Simulation summary

A defect pair of a silicon vacancy defect and oxygen on the carbon site in 4H-SiC (4H polytype, charge +1, spin 3/2, on the hexagonal site of C and the quasi-cubic site of Si, about Cs symmetry, nucleus: C with 4 Si at 1.88 to 1.90 Å, 2.9 Å from the atom with the most spin, mean of 3 alike) was studied in PBEsol on HSE06 geometries (remark: a state with opposed spins is lower; not HSE06's ground state), where its carbon-13 contact hyperfine coupling equals 6.21 MHz, its dipolar ¹³C hyperfine coupling constant T (A∥ = a_iso + 2T) equals 2.00 MHz and its net spin within the atom's Voronoi cell equals 0.057 electrons.

thermal ALD of RuAl on Al-terminated RuAl(100) from Ru(Me-amd)2(CO)2, then Al(N(CH3)2)3, then H2 (doses: 10 Pa for 2 s then 100 Pa for 10 s then 100 Pa for 10 s, with 5 s purges, Me-amd: N,N'-dimethylacetamidinate) was studied in a mean-field microkinetic model on optB88-vdW//rev-vdW-DF2 (worse than guessing on published processes) (remark: this model missed its lab check; depends on steps whose barriers are unknown; growth from the precursor alone may be false; the precursor already loosens a ligand as it lands; the model has no sink for the precursor's carbon, so any that stays limits growth; no growth of RuAl, with solid Al2O3 favoured; that may be false, as this functional puts deposition too far uphill; not yet steady), where its net growth per cycle (GPC) of Al at 200 °C equals 0.013 atoms/nm² and its net growth per cycle (GPC) of Ru at 200 °C equals 0.00 atoms/nm².

Within r²SCAN, N-doped amorphous In-Zn-O (one N_O, In:Zn = 1:5) (O site originally coordinated by four Zn atoms at 1.94, 1.94, 2.03 and 2.14 Å) (remark: a learned potential made the glass; not checked against measurements, and a related check on crystals missed; a single hole may be bound too weakly; one site in one model; in a larger cell the conduction band may take its electrons) is found to have an effective correlation energy U of 0.46 eV.

an intermediate species in the vapor-phase ligand exchange of NbCl5 with AlH3 producing NbHCl4 and AlH2Cl (singlet, both breaking and forming bonds present) was studied in ωB97M-V//ωB97X-D3(BJ) (remark: not checked against measurements), where its enthalpy change from the free reactants at 298 K equals -129.3 kJ/mol.

Within HSE06-D3(BJ)//r2SCAN+rVV10, the ligand transfer F* + SiHCl(CH3)2 → Cl* + SiHF(CH3)2, which hands Cl to a top Hf atom (originally bonded to 6 F) on amorphous HfF4 (surface area of 1.39 nm² per cell) (remark: r2SCAN+rVV10 missed its lab check on barriers; one site of one small amorphous model) is found to have an activation energy from the adsorbed state of 0.61 eV, a transition-state energy relative to the separated reactants of -0.24 eV, a reverse barrier height referenced to the adsorbed products of 0.75 eV and an overall activation barrier including product desorption (maximum energy increase from any state to a subsequent one) of 0.79 eV.

Al [Fm-3m, No. 225] ([211] tensile deformation with full transverse and shear relaxation) was studied in r²SCAN, where its transverse strain along [01-1] at 1% tensile strain equals -0.3 %, its transverse strain along [01-1] at 2.5% tensile strain equals -0.7 %, its transverse strain along [01-1] at 5% tensile strain equals -1.2 %, its transverse strain along [01-1] at 7.5% tensile strain equals -1.6 %, its transverse strain along [01-1] at 10% tensile strain equals -1.9 % and its transverse strain along [01-1] at 12.5% tensile strain equals -2.1 %.

Within ωB97M-V//PBE0-D3(BJ), the gas-phase reaction Pb(NMe2) → Pb + NMe2 (remark: not checked against measurements; spin-orbit coupling is treated only roughly) is found to have a BDE_298 of 134.9 kJ/mol, a G(products) − G(reactants) at 298 K and 1 bar of 99 kJ/mol, a G(products) − G(reactants) at 500 K and 1 bar of 75 kJ/mol and a G(products) − G(reactants) at 700 K and 1 bar of 51 kJ/mol.

Within RPBE//r2SCAN+rVV10, the reaction Zr(CH3)3* + F* + CH4(g) → Zr(CH3)4* + HF(g) at a top Zr atom (originally bonded to 6 F) on β-ZrF4(100) (1.54 nm² cell) (remark: not checked against measurements) is found to have an energy of reaction for ligand uptake of 3.15 eV.

amorphous MoN with one added Cu atom (largest interstitial voids as initial sites, relaxed, arithmetic mean over sites) was studied in r²SCAN (remark: this method missed its lab check; a learned potential made the glass; some hops end in hardly any well; single hops understate the barrier to diffusion), where its lowest barrier for a single hop equals 0.95 eV and its solution energy at the transition state of the lowest-barrier hop (bulk Cu reference) equals 1.90 eV.

the K + Nb system (two neutral atoms in free space) (zero of energy at infinitely separated atoms, lowest electronic state obtained) was studied in scalar-relativistic PBE0 (remark: not checked against measurements), where its V(r = 1.2 Å) equals 57.18 eV, its V(r = 1.3 Å) equals 38.58 eV, its V(r = 1.4 Å) equals 26.13 eV, its V(r = 1.5 Å) equals 17.63 eV, its V(r = 1.6 Å) equals 11.83 eV and its V(r = 1.8 Å) equals 5.270 eV.

Within r²SCAN, an In atom (neighbours O at 2.05, 2.09, 2.19, 2.19, 2.20 and 2.26 Å; nearest metal Zn at 3.03 Å) in amorphous In-Ga-Zn oxide (In:Ga:Zn = 4:1:1) (defect-free, quenched sample 3) (remark: not checked against measurements; a learned potential made the glass) is found to have an In 1s binding energy shift without final-state effects, relative to the In average in the defect-free film of -0.52 eV.

Within PBEsol ΔSCF on r2SCAN geometries, Ga on Al's site next to a vacancy of Al in alpha-Al2O3 [R-3c] (charge -3, atom: O with 3 Al at 1.76 to 1.85 Å, 2.1 Å from the defect) (remark: such values missed their lab check) is found to have an O 1s core-level binding energy shift from the defect-free crystal of -1.97 eV.

N on O's site in rutile GeO2 [P42/mnm] (charge 0, spin 1/2, about C2v symmetry, nucleus: O with 3 Ge at 1.88 to 1.92 Å, 2.69 Å from the atom with the most spin, mean of 4 alike) was studied in HSE, where its ¹⁷O HFC principal value A_ii (lowest in magnitude) equals -3.09 MHz, its principal component of A(¹⁷O) with the second-largest magnitude equals -3.34 MHz, its ¹⁷O A-tensor eigenvalue of largest magnitude equals -13.4 MHz and its core spin-polarisation contribution to A_iso(¹⁷O) equals 2.35 MHz.

Within rev-vdW-DF2, N-precovered Rh(111) (6.0 N per nm²) with adsorbed HF (in-plane cell area 1.01 nm²) (remark: the layer rearranges into a lower form than its reference) is found to have a Bader charge on the adsorbate (net) of -0.01 e, a ΔWF on adsorption of -0.17 eV and a highest harmonic vibrational frequency of the adsorbate of 3782 cm-1.

Within ωB97M-V//PBE0-D3(BJ), the gas-phase reaction Co(MeCp)(CO)2 → Co(MeCp)(CO) + CO (remark: this method missed its lab check; unsure, as CCSD(T) disagrees) is found to have a BDE_298 of 116.1 kJ/mol, a G(products) − G(reactants) at 298 K and 1 bar of 65 kJ/mol, a G(products) − G(reactants) at 500 K and 1 bar of 30 kJ/mol and a G(products) − G(reactants) at 700 K and 1 bar of -4 kJ/mol.

The reaction Ru(dmbd)(CO)3 → Ru(dmbd)(CO)2* + CO (Ru(dmbd)(CO)3 = tricarbonyl(2,3-dimethylbutadiene)ruthenium) at a full inhibitor layer of acetic acid (bound by AcOH + OH* → C2H3O2* + H2O; 0.7 per nm²) on methylated amorphous SiO2 with 2.8 × 10¹⁴ Si-CH3/cm² and 1.4 × 10¹⁴ OH/cm² (SiOCH model) (surface cell area 1.45 nm², p = 10 Pa) was studied in transition-state theory on r2SCAN+rVV10 (remark: not checked against measurements; an unconfirmed saddle; one patch of a glass that a learned potential made; the slab may have a lower form; with estimated vibrations), where its Arrhenius activation energy of the reaction from the adsorbed state at 250 °C equals 1.62 eV, its log10 of the prefactor of the reaction from the adsorbed state in s⁻¹ at 250 °C equals 13.0, its log10 of the rate constant from the adsorbed state in s⁻¹ at 250 °C equals -2.6, its lg(k_rev/s⁻¹), T = 250 °C equals 11.4 and its log10 of the probability of reaction per gas-surface collision at 250 °C equals -16.4.

Within transition-state theory on r2SCAN+rVV10, the reaction O-H* + MoF6 → O-MoF5* + HF on amorphous-like RuO2 layer on Ru(0001) with 3.8 surface OH per nm² (modelling Ru's native oxide) (surface cell area 1.57 nm², p = 10 Pa) (remark: this method missed its lab check on sticking probabilities; a higher saddle may lie on the way; a structure isn't fully relaxed; one patch of a glass that a learned potential made; the reference surface relaxed to a lower form) is found to have an Arrhenius activation energy of the reaction from the adsorbed state at 250 °C of 0.40 eV, a log10 of the prefactor of the reaction from the adsorbed state in s⁻¹ at 250 °C of 12.9, a log10 of the rate constant from the adsorbed state in s⁻¹ at 250 °C of 9.1, a lg(k_rev/s⁻¹), T = 250 °C of 8.9 and a log10 of the probability of reaction per gas-surface collision at 250 °C of 0.0.

Within rev-vdW-DF2 on r2SCAN+rVV10 geometries, a lone Mo atom on free-standing graphene with a divacancy edge-decorated by one H per rim atom (4 rim atoms) (remark: not checked against measurements; a lower state that displaces an atom of the sheet isn't counted) is found to have an E_b for penetration through the sheet, from the most stable site of 3.96 eV.

Within scalar-relativistic CCSD(T), the V + Ir system (two neutral atoms in free space) (zero of energy at infinitely separated atoms, lowest electronic state obtained) (remark: not checked against measurements; lacks spin-orbit coupling, which matters here) is found to have a V(r = 1.6 Å) of 0.148 eV.

Within ωB97M-V//ωB97X-D3(BJ), gaseous SnCl2(AsH3) (name: (arsine)dichlorotin) (remark: not checked against measurements) is found to have a vertical ionisation energy (VIE) of 9.23 eV, a first adiabatic ionization energy of 8.75 eV, an electron affinity at the fixed neutral geometry of 0.39 eV, an adiabatic electron affinity EA_ad (anion fragments into a weakly bound complex) of 1.44 eV and a vertical electron detachment energy of the weakly bound anionic fragment complex of 1.85 eV.

Within ωB97X-D3(BJ), gaseous RuF3⁻ (quintet, anion of: ruthenium trifluoride) is found to have a Ru–F distance (center to ligand) of 2.012 Å, a min ∠F-Ru-F of 119 degrees and a max. bond angle F-Ru-F of 121 degrees.

A Zn atom (bonded to 4 O; 3.78 Å from the defect) at an O vacancy holding one H (charge -1; as H on metal; the missing O was bonded to 1 In, 1 Ga and 2 Zn; nearest metals In at 1.7 Å, In at 2.1 Å, Zn at 2.2 Å, Ga at 2.7 Å and Zn at 3.2 Å) in amorphous multicomponent oxide with In, Ga and Zn cations in a mole ratio of 1:1:2 was studied in r²SCAN (remark: such values missed their lab check; a learned potential made the glass; metals trap two of the electrons, and in HSE06 such forms are almost never as stable as charge +1; includes a lasting rearrangement of the glass), where its QCC C_Q for Zn-67 equals -24.2 MHz and its EFG asymmetry parameter η equals 0.50.

Within CCSD(T)//ωB97X-D3(BJ), gaseous CrH (name: chromium monohydride) (remark: not checked against measurements) is found to have a vertical ionisation energy (VIE) of 7.61 eV, a first adiabatic ionization energy of 7.58 eV and an electron affinity at the fixed neutral geometry of 0.49 eV.

CH3CC adsorbed on Al/Co-terminated CoAl(110) was studied in RPBE//rev-vdW-DF2 (remark: the same calculation in rev-vdW-DF2 missed its lab check), where its formation energy relative to CH4(g) and H2(g) equals 3.64 eV.